Calculations on Cr1 Ge2 O8 V1 [Imm2] with PBEsol yield an electronic density of states near the Fermi level (within about 0.4 eV) of 0.262 states/eV per atom, a degree of spin polarisation around EF of 98.58 %, a VRH shear modulus G of 123.8 GPa, an E_Hill of 317.0 GPa, a Γ-point frequency of the computational cell's topmost phonon branch of 763.4 cm⁻¹ and a max. atomic spin moment ms of 1.966 μ_B.

With r2SCAN+SOC, we obtain for the (11-20) surface of La3P2S [P-3m1] (8.4 Å film) an electron work function of 2.67 eV.

With HSE06, we obtain for the (100) face of zirconium titanate (ZrTiO4) [P-421m] (9.4 Å thin film) (remark: doubtful: it includes the strain energy of another functional's geometry) a surface energy γ of 0.91 J/m2.

With PBEsol, we obtain for the (110) face of Ag2 Au3 [P4/m] (13.5 Å thin film) an electron work function of 4.65 eV.